Simulation summary

At the DFT-r2SCAN level, Pt6AlGe (space group P4/mmm) shows a states at the Fermi level of 0.48 per eV per atom. At the DFT-r2SCAN level, tetragonal In₃PdRh₂ (space group P4/mmm, #123) shows a states at the Fermi level of 0.41 per eV per atom. According to DFT-r2SCAN, hexagonal Ta₉Co₂S₆ (space group P-62m, #189) has a states at the Fermi level of 0.37 per eV per atom. According to DFT-r2SCAN, tetragonal Zn₄MgBa₂Si₃ (space group P-4m2, #115) has a states at the Fermi level of 0.26 per eV per atom. At the r2SCAN+rVV10 level, orthorhombic Bi₂Rh₂Ba (space group Fddd, #70) shows a states at the Fermi level of 0.68 per eV per atom. At the DFT-r2SCAN level, rhombohedral Zn₁₇HfCa (space group R3m, #160) shows a states at the Fermi level of 0.23 per eV per atom. According to DFT-r2SCAN, Sr2AuAl4Si3 (space group P-4m2) has a states at the Fermi level of 0.26 per eV per atom. According to DFT-r2SCAN, tetragonal PtRhNi₂Ge₂ (space group P4mm, #99) has a states at the Fermi level of 0.40 per eV per atom.